Simulation summary

Q: What does LDA give for HfZr₂N₄ (Cm, monoclinic) (remark: doubtful: it includes the strain energy of another functional's geometry)?
A: The ΔH_mix relative to Hf₃N₄ (C2/m) and Zr₃N₄ (C2/m) is 2.336 meV/atom.